Simulation summary

| formula | theory | length of the breaking Si-C bond in the transition state [Å] | modulus of the imaginary harmonic frequency of the transition structure on a rigid slab [cm^-1] | Bader charge on the adsorbate in the transition state (net) [e] | zero-point energy correction to the forward activation energy [eV] |
|---|---|---|---|---|---|
| reaction cyclo[CH(SiH3)CHCHCHCH]* → (Cp)* + SiH3* on Si/Ti-terminated C54-TiSi2(131) (axes a < b < c) | rev-vdW-DF2 | 2.54 | 282 | -1.45 | -0.07 |
| cyclo[CH(SiH₃)CHCHCHCH](a) → Cp(a) + SiH₃(a) step on a NiSi₂(111) slab with Si termination | rev-vdW-DF2 | 2.20 | 244 | -0.39 | -0.05 |
| dissociation of adsorbed cyclo[CH(SiCl)CHCHCHCH] into adsorbed Cp and SiCl on Si-terminated IrSi(011) (lattice parameters b < a < c) | rev-vdW-DF2 | 2.46 | 90 | -0.40 | -0.06 |
| cyclo[CH(SiH₃)CHCHCHCH](a) → Cp(a) + SiH₃(a) step on a CoSi₂(111) slab with Si termination | rev-vdW-DF2 | 2.28 | 234 | -0.37 | -0.05 |